Computed values

| compound | space group | theory | remark | atomic volume [Å³ per atom] |
|---|---|---|---|---|
| Pb2Si3Ge5 | Imm2 | DFT (LDA) | - | 24 |
| Pb4TeSe3 | C2/m, #12 | DFT-PBEsol | doubtful: it relaxed to a cell whose proportions differ from the given one's by over 8% | 30 |